Calculated properties

## InPd9Ni2Se2 (space group No. 123)
DFT (r2SCAN) results
calculated density: 10.12 g cm⁻³
decomposition energy (negative if stable): 43 meV per atom
cohesive energy Ec: 4.06 eV per atom
electronic DOS g(EF): 0.30 per eV per atom